Simulation summary

With HSE06 on r2SCAN geometries, we obtain for an In atom (bonded to 5 O at 2.09 to 2.29 Å) in a-InGaZnO (In:Ga:Zn = 5:1:6) (quenched, defect-free, sample ID 6) (remark: such values missed their lab check, which had only other elements; a learned potential made the glass) a ¹¹⁵In quadrupolar coupling constant C_Q of 219 MHz.
Calculations on an interstitial boron atom in Ga3AlP4 in P-43m, cubic (ordered structure, atoms exchanged with the bulk elements) with HSE06 hybrid DFT (remark: a lower state may be missing; not checked against measurements) yield a formation energy with the Fermi level at midgap of 4.08 eV, a stable charge state q at midgap E_F of 1 e, a formation energy (charge +3, Fermi level at VBM) of 2.53 eV, a formation energy (charge +1, Fermi level at VBM) of 2.94 eV and a formation energy (charge -1, Fermi level at VBM) of 6.07 eV.
With ωB97M-V/SMD//B3LYP-D4 with 12 explicit outer waters and a learned potential's vibrations, we obtain for the aqueous conversion of [Zr(C6H10NO4)(OH)(H2O)2] (capped trigonal prismatic, singlet, ligand bound by 2 alcohol O, 1 amine N and 1 carboxyl O) to [Zr(C6H11NO4)(OH)2(H2O)] (pentagonal bipyramidal, singlet, ligand bound by 1 alcohol O, 1 alcohol OH, 1 amine N and 1 carboxyl O, protonated at coordinated alcohol O) (balanced by liquid water; ligand, in any protonation state: bicinate) (remark: not checked against measurements; unsure by about 10 kJ/mol) a standard Gibbs free energy change at 25 °C of 16.0 kJ/mol.
With HSE06 hybrid DFT, we obtain for Li on Al's site next to Li on Al's site in wurtzite AlN in P63mc (charge -1, spin 1/2, about C1 symmetry, nucleus: Al with 4 N at 1.86 to 1.95 Å, 1.95 Å from the atom with the most spin) (remark: the ground state is unsure) a quadrupole coupling constant C_Q(²⁷Al) of 8.13 MHz, an asymmetry parameter of the electric-field-gradient (EFG) tensor of 0.64, a net spin within the atom's Voronoi cell of 0.006 electrons, a PAW-sphere s spin population of the atom of -0.001 electrons and a d contribution to the site's PAW-sphere spin magnetisation of 0.003 electrons.
Calculations on AlN in the flat-layer P6_3/mmc-type hexagonal structure (planarity imposed), with B on 8.33% and Gd on 8.33% of cation sites (no applied stress, one SQS realization with cell contents Al40B4Gd4N48) with HSE06 on r2SCAN+rVV10 geometries (remark: this method missed its lab check; 4f levels left out) yield a computed bandgap energy (counting any defect levels) of 3.7 eV.
Calculations on an In atom (neighbours O at 2.02, 2.09, 2.24 and 2.28 Å; nearest metal Zn at 3.17 Å; 1.91 Å from the defect) at an O vacancy with one H 2.3 Å away (charge 0; as H on metal; the missing O was bonded to 3 In and 1 Zn; the metals nearest to the vacant site are In at 1.9 Å, In at 2.0 Å, In at 2.7 Å, Zn at 2.7 Å and In at 3.4 Å) in amorphous In-Ga-Zn oxide (In:Ga:Zn = 5:1:3) with HSE06 on r2SCAN geometries (remark: a learned potential made the glass; the structure isn't a minimum in HSE06; this form is never the stable one in HSE06) yield an integrated s spin density within the atom's PAW sphere of 0.048 electrons, a p-orbital spin population in the atom's PAW sphere of 0.051 electrons and a l = 2 spin population in the atom's PAW augmentation sphere of 0.015 electrons.
With RPBE on r2SCAN geometries, we obtain for one impact of a neutral 25 eV Ar atom on fluorinated monoclinic HfO2(-111), with 18.3 F per nm², after adding 6.1 HF per nm² (impacting along the normal, in-plane distances 1.12 Å from H (2.2 Å below the top) and 0.58 Å from O (2.9 Å below the top), at 0 K, when the force on the projectile peaks) (remark: not checked against measurements; one trajectory, not a mean) a PE vs. resting slab + distant projectile of 8.67 eV.
With r2SCAN meta-GGA, we obtain for an O atom (bonded to 1 In and 2 Ga; 3.34 Å from the defect) at an O vacancy holding two H (charge +2; as one H on metal and a hydroxyl; the missing O was bonded to 1 In and 2 Ga; nearest metals Ga at 1.9 Å, In at 2.2 Å, Ga at 2.5 Å, Ga at 2.8 Å and Ga at 3.6 Å) in In-Ga-O in the amorphous phase (In:Ga at. ratio 1:2) (remark: such values missed their lab check; a learned potential made the glass; the sign means little, as η is near 1) an oxygen-17 quadrupolar coupling C_Q of 5.25 MHz and an EFG tensor asymmetry of 0.90.
With r2SCAN+rVV10, we obtain for wurtzite GaN with Be on 12.5% of the cation sites and Hf on 12.5% of the cation sites (stress-free, one quasi-random Ga36Be6Hf6N48 cell, lowest unconstrained path found for polarization reversal in 48 formula units) (remark: not checked against measurements) an energy barrier to polarisation reversal, ΔE_b of 90.5 meV per formula unit.
Calculations on the reaction Si-Si + H2S → Si-SH + H-Si of one molecule with one Si-Si bond in hydrogenated amorphous silicon, with 10% H (modelled as H12Si108) (at one 2.29 Å bond picked as typical, with the attacked Si bonded to 1 H and 3 Si, and the leaving Si to 4 Si at angles of 103°, 113° and 123° to the bond) with r2SCAN+rVV10 (remark: a learned potential made the glass; some cells of the glass have a lower form; the attacked bond doesn't fully break) yield a ΔE_ZPE at the TS (vs. free gas + empty glass) of -0.07 eV.
Calculations on P-for-Co substitution at the B20 CoSi(001)‖TaN(0001) (WC type, Ta-terminated) coincidence interface (site of lowest segregation energy, one solute atom per 1.54 nm², near-coincidence match of 8:21 surface cells, in-plane rotation 0°, misfit accommodated by straining TaN -0.5% and -1.5%) with r2SCAN meta-GGA (remark: an idealized interface, with no sites tried inside the TaN; r2SCAN probably overstates its magnetism; a lower, rearranged form isn't counted; the host has moments that may be an artifact; the interface was relaxed in a higher electronic state) yield a nearest Co neighbour distance from the P solute of 2.21 Å, a nearest Ta neighbour distance from the P solute of 2.41 Å, a nearest Si neighbour distance from the P solute of 2.46 Å, a net atomic charge of the P solute (Bader) of -0.96 e and a Voronoi volume V_V of solute P of 12.9 Å³.
With HSE06 on r2SCAN geometries, we obtain for interstitially incorporated Co in amorphous GeO2 (charge state 0, ground-state site in each structural model, averaged over models) (remark: not checked against measurements; a learned potential made the glass) a solution energy referenced to the isolated Co atom of -3.52 eV.
With RPBE on r2SCAN geometries, we obtain for an extra Ge atom in amorphous Ta50N32O18 (relaxed from the largest voids, mean over sites) (remark: the same calculation in r2SCAN missed its lab check; a learned potential made the glass; single hops understate the barrier to diffusion) an E_m of the easiest single hop of 1.77 eV and an E_sol at the saddle point of the easiest hop, referenced to bulk Ge of 2.85 eV.
With HISS, we obtain for a pair made of a tantalum dopant on a hafnium site and an interstitial hydrogen atom in HZO (HfZrO4) in Pc, monoclinic (total spin moment of 1 μB in the -1 charge state and 0 μB in the -2 charge state, with a metastable structure in the -2 charge state) (remark: a lower electronic state was found; the host also self-traps holes; such values missed their lab check) a 0 K emission peak width (FWHM) for capture of a VBM hole by the -2 charge state of 0.49 eV.
Calculations on a pair made of magnesium on a lattice site and an interstitial hydrogen atom in diamond (carbon) (charge 0, spin 1/2, about Cs symmetry, nucleus: C with 4 C at 1.50 to 1.55 Å, 2.33 Å from the atom with the most spin, mean of 2 alike) with HSE06 hybrid DFT yield a smallest-magnitude principal component of the carbon-13 HFC tensor of 10.8 MHz, a middle principal component of the carbon-13 HFC tensor (ordered by magnitude) of 11.1 MHz, a ¹³C hyperfine tensor eigenvalue with the largest absolute value of 19.2 MHz and a core-polarization contribution to the ¹³C isotropic hyperfine coupling constant of -2.56 MHz.
Calculations on a •N≡Si2Ga dangling bond with an added F, near the interface of Si3N4 on polar-face Al0.25Ga0.75N (1.3 Å into amorphous Si3N4 from interface 1 (metal-polar Al0.25Ga0.75N(0001)/Si3N4)) with HISS (remark: one site in one model; a lower structure may be missing; the passivant doesn't stay bonded at the defect; the defect moves or rebonds away from this site; the same calculation in HSE06 missed its lab check) yield a -1/-2 CTL relative to the Al0.25Ga0.75N VBM of 1.90 eV.
Calculations on the ligand transfer F* + SiCl4 → Cl* + SiFCl3, which hands Cl to the added Ga atom (originally bonded to 6 F) on (01-12) surface of GaF3 with one extra GaF3 unit (2.01 nm² surface cell) with transition-state theory on ωB97M-V//r2SCAN+rVV10 (remark: r2SCAN+rVV10 missed its lab check on barriers; the barrier may be largely the molecule's release from another site) yield a log10 of the rate of passing over the activation barrier in s⁻¹ per available site, gas reactant at 1 Torr, 150 °C of -0.2, a log10 of the rate of passing over the activation barrier in s⁻¹ per available site, gas reactant at 1 Torr, 250 °C of 0.1, a log10 of the rate of passing over the activation barrier in s⁻¹ per available site, gas reactant at 1 Torr, 350 °C of 0.3, a log10 of the rate coefficient in s⁻¹ for crossing the activation barrier from the adsorbed state, 150 °C of 4.1, a log10 of the rate coefficient in s⁻¹ for crossing the activation barrier from the adsorbed state, 250 °C of 5.7 and a log10 of the rate coefficient in s⁻¹ for crossing the activation barrier from the adsorbed state, 350 °C of 6.8.
With PBEsol on r2SCAN geometries, we obtain for an interstitial nickel impurity in amorphous hydrogenated silicon-rich nitride (SiN:H, 13% H) (net charge -1, Fermi energy at midgap, cell average over ground-state sites) (remark: not checked against measurements; the glass is a bond-switching model; charge or spin leaves the guest in some cells) a solution energy with bulk nickel as the reference state of 1.30 eV and a solution energy referenced to the isolated Ni atom of -4.16 eV.
Calculations on gaseous Si(SiH3)Cl2 (name: dichloro(silyl)silicon) with G0W0@ωB97X-D3(BJ)//ωB97X-D3(BJ) (remark: not checked against measurements) yield a vertical ionization energy from occupied level 1 (counted from the HOMO, degenerate levels as one) of 8.5 eV, a vertical ionization energy from occupied level 2 (counted from the HOMO, degenerate levels as one) of 11.0 eV, a vertical ionization energy from occupied level 3 (counted from the HOMO, degenerate levels as one) of 11.5 eV, a vertical ionization energy from occupied level 4 (counted from the HOMO, degenerate levels as one) of 12.0 eV, a vertical ionization energy from occupied level 5 (counted from the HOMO, degenerate levels as one) of 12.4 eV and a vertical ionization energy from occupied level 6 (counted from the HOMO, degenerate levels as one) of 12.7 eV.
With PW6B95-D3(BJ)//ωB97X-D3(BJ), we obtain for the gas-phase protolysis SnCl4 + H2O2 → Sn(OOH)Cl3 + HCl a H(products) − H(reactants) at 298 K of 59.6 kJ/mol.
With HSE06 on r2SCAN geometries, we obtain for an In atom (bonded to 5 O; 2.57 Å from the defect) at interstitial H (charge -1; as a hydroxyl; nearest metals Ga at 2.5 Å, In at 2.6 Å, In at 2.7 Å, Ga at 2.8 Å and In at 3.5 Å) in amorphous In-Ga oxide (In:Ga = 2:1) (remark: such values missed their lab check, which had only other elements; a learned potential made the glass; it may ionize in a larger cell; metals trap two of the electrons, and in HSE06 such forms are almost never as stable as charge +1) a ¹¹⁵In quadrupolar coupling constant C_Q of -207 MHz.
Calculations on gaseous MgCp(vinyl) (name: (cyclopentadienyl)(vinyl)magnesium) with CCSD(T)//ωB97X-D3(BJ) (remark: not checked against measurements; the ion is at best metastable) yield an electron affinity E(optimized neutral) − E(optimized anion) of -0.03 eV and an anion vertical detachment energy of 0.50 eV.
With ωB97X-D3(BJ), we obtain for the transition state of the gas-phase abstraction Rh(EtCp)(CO)2 + H → Rh(cyclo[C(CHCH3)CHCHCHCH])(CO)2 + H2 (doublet-state reaction) a length of the breaking C–H bond of 1.27 Å, a C-H Mayer bond order (breaking bond) of 0.56, a H–H distance of the bond being formed of 1.01 Å and a Mayer bond order of the nascent H–H bond of 0.42.
With HSE06 hybrid DFT, we obtain for a pair made of carbon on a lattice site and sulfur on a lattice site in germanium (Ge) (at the measured lattice, charge +1, spin 1/2, about C3v symmetry, nucleus: Ge with 4 Ge at 2.44 to 2.46 Å, 3.52 Å from the atom with the most spin, mean of 3 alike) (remark: the isotropic part lacks core polarization) a ⁷³Ge A-tensor principal component with the smallest absolute value of -11.1 MHz, an intermediate-magnitude principal value of the ⁷³Ge hyperfine tensor of -11.4 MHz and a largest-magnitude principal value of the ⁷³Ge hyperfine tensor of -18.4 MHz.
With DFT-LDA, we obtain for Ga-doped wurtzite Zn0.67Mg0.33O with Ga on 8.33% of cation sites and charge-compensating vacancies on 4.17% of cation sites (no applied stress, one SQS realization with cell contents Zn26Mg16Ga4O48) (remark: the same calculation in HSE06 missed its lab check) a computed bandgap energy (counting any defect levels) of 1.1 eV.
Calculations on N diffusion along the Mo(110)/Ti(0001) coincidence interface (near-coincidence match 15:14, rotated through 0.4°, Ti layer strained in plane by 1.4% and -0.6%) with DFT (PBEsol) (remark: the same calculation in r2SCAN missed its lab check; an idealized interface; metastable, as the host can rebuild around the defect; may depend on the cell's width; some host atoms leave their sites in the lowest form; the defect probably lies lower away from the interface; a lower structure of the clean boundary exists) yield a segregation energy relative to the most stable site in bulk Mo (negative = favourable) of -3.77 eV.
With r2SCAN on r2SCAN+rVV10 geometries, we obtain for one N2 molecule in amorphous MgAl2O4 network (at one cell's bottleneck, in a ring of 3 Al, 2 Mg and 5 O atoms, centred 1.63 Å from the nearest atom of the undisturbed glass, closest contact N to O 2.28 Å) (remark: not checked against measurements; a learned potential made the glass; bonds of the glass change; a lower path may be missing; the gas is partly an ion, which semilocal DFT favours) a diffusion energy barrier ΔE_diff (top of the easiest pathway through the glass, with the lowest-energy site as zero) of 2.90 eV.
With r2SCAN ΔSCF on HSE06 geometries, we obtain for a Si atom (bonded to 4 O at 1.60 to 1.64 Å; 4.8 Å from the defect's centre; 4.0 Å into the amorphous SiO2 from the other interface) at interstitial C (charge 0; 5.7 Å into the amorphous SiO2 from the interface) in a stack of SiO2/4H-SiC(1-100) (remark: atoms' shifts narrowly missed their lab check; one small model of the interface; the frozen core made Si's shifts 12% too large in test molecules) a defect-induced shift in the Si 2p binding energy of the same atom of -0.07 eV.
Calculations on V_O near the HfSiO4/Si(001) interface (0.7 Å into amorphous HfSiO4 from interface 2, the lower Si(001) face against HfSiO4, site bonded to 2 Hf + 1 Si) with HISS (remark: one site in one model; not converged with the cell's size; a lower structure may be missing; the same calculation in HSE06 missed its lab check) yield a Fermi energy relative to the Si VBM at which charge states +2 and 0 are equally stable of 0.16 eV.
With HSE06 on r2SCAN geometries, we obtain for an extra Ti atom in silicon-rich hydrogenated amorphous silicon nitride (SiN:H) with 13% H (charge +1, Fermi level at mid-gap, mean over cells' lowest sites) (remark: not checked against measurements; the glass is a bond-switching model) a solution energy referenced to the isolated Ti atom of -3.80 eV.
Calculations on an O atom (bonded to 3 In and 1 Zn; 3.86 Å from the defect) at an O vacancy holding two H (charge 0; as two H on metals; the missing O was bonded to 4 In; nearest metals In at 1.7 Å, In at 2.4 Å, In at 2.4 Å, In at 2.8 Å and Zn at 3.7 Å) in In-Zn-O in the amorphous phase (In:Zn at. ratio 2:1) with r2SCAN meta-GGA (remark: such values missed their lab check; a learned potential made the glass; includes a lasting rearrangement of the glass) yield an oxygen-17 quadrupolar coupling C_Q of 3.46 MHz and an EFG tensor asymmetry of 0.77.
With RPBE//rev-vdW-DF2, we obtain for the Hf(NH)Br* + H* → Hf(NH)* + HBr* step on the (100) surface of HfN with mixed Hf/N termination (remark: freeing the products takes more than this barrier; probably too high; only an estimate, as no saddle converged; a reactant or product has no intact minimum) a reaction barrier referenced to the separately adsorbed reactants of 3.35 eV.